Simulation summary

We ran r²SCAN+D4 on lacunar spinel GaNb4S8 and found that its Nb spin moment is 0.00 μB.

When Co3 Nb1 in #186 is calculated with LAK, the Nb spin moment is 0.58 μB and the Co spin moment is 2.15 μB.